Simulation summary

La3Al15Zr5O37 in Cc was studied in HSE, where its mean distance from the Zr site to its first shell of neighbours equals 2.096 Å.